Computed values

DFT-LDA run on cubic rocksalt (B1) AlN with 8.33% boron substitution on the cation sublattice, fully relaxed Al₄₄B₄N₄₈ supercell, one special quasi-random structure (remark: the same calculation in r2SCAN+rVV10 missed its lab check) finished: energy difference from the wurtzite phase, E − E_wurtzite = 304.3 meV per formula unit
DFT-LDA run on rocksalt Al₀.₆₇Sc₀.₃₃N co-doped with 8.33% Be on the cation sublattice and 8.33% O on the anion sublattice, fully relaxed Al₂₈Sc₁₆Be₄N₄₄O₄ supercell, one special quasi-random structure (remark: the same calculation in r2SCAN+rVV10 missed its lab check) finished: energy difference from the wurtzite phase, E − E_wurtzite = 19.1 meV per formula unit
r2SCAN meta-GGA run on La-doped layered hexagonal AlN (4.17% of cation sites, layers held flat), fully relaxed Al₄₆La₂N₄₈ supercell, one special quasi-random structure (remark: not checked against measurements) finished: energy difference from the wurtzite phase, E − E_wurtzite = 276.7 meV per formula unit
DFT-LDA run on layered hexagonal (held flat) GaN with Sc on 29.2% of the cation sites, stress-free, one quasi-random Ga34Sc14N48 cell (remark: not checked against measurements) finished: energy difference from the wurtzite phase, E − E_wurtzite = 217.1 meV per formula unit
r2SCAN meta-GGA run on Zn-doped Al₀.₆₇Sc₀.₃₃N in the planar-constrained layered hexagonal phase (12.5% cation substitution, compensating vacancies at 4.17% of N sites), fully relaxed Al₂₆Sc₁₆Zn₆N₄₆ supercell, one special quasi-random structure (remark: not checked against measurements) finished: energy difference from the wurtzite phase, E − E_wurtzite = 52.2 meV per formula unit
DFT-LDA run on layered hexagonal phase of AlN containing strontium at 4.17% and tin at 4.17% of the cation sites, constrained to stay flat, fully relaxed Al₄₄Sr₂Sn₂N₄₈ supercell, one special quasi-random structure (remark: not checked against measurements) finished: energy difference from the wurtzite phase, E − E_wurtzite = 229.0 meV per formula unit
DFT-LDA run on zb-GaN:La with La on 16.7% of cation sites, fully relaxed Ga₄₀La₈N₄₈ supercell, one special quasi-random structure (remark: not checked against measurements) finished: energy difference from the wurtzite phase, E − E_wurtzite = 36.8 meV per formula unit
DFT (PBEsol) run on layered hexagonal (held flat) Al0.67Sc0.33N with Y on 8.33% of the cation sites, stress-free, one quasi-random Al28Sc16Y4N48 cell (remark: not checked against measurements) finished: energy difference from the wurtzite phase, E − E_wurtzite = 56.0 meV per formula unit